dried a-SiO2 slab with a free OH coverage of 1.4 nm⁻² and strained Si exposed at the surface, C atom (bonded to 3 H and O; one of 3 alike) of intact adsorbed Si(nPr)(OMe)3, surface concentration Γ = 0.69 nm⁻² | PBEsol ΔSCF on r2SCAN+rVV10 geometries (remark: its lab check passed, but had no case like this; one small patch, and a learned potential made the glass; the surface is metastable, as it has a lower form) | core-level C 1s binding energy (from the vacuum level of the adsorbate-free surface, calibrated to one measured line): 292.74 eV
(-111)-oriented monoclinic HfO2 after surface hydroxylation (2.3 × 10¹⁴ terminal and 2.3 × 10¹⁴ bridging OH groups/cm²), C atom (bonded to O and Co) of intact adsorbed CoCp(CO)2, surface concentration Γ = 0.76 nm⁻² | HSE06 ΔSCF on r2SCAN+rVV10 geometries (remark: its lab check passed, but had no case like this; a bond of the surface opens; less sure, as electrons probably drifted into a level that the hole pulls down) | core-level C 1s binding energy (from the vacuum level of the adsorbate-free surface, calibrated to one measured line): 291.97 eV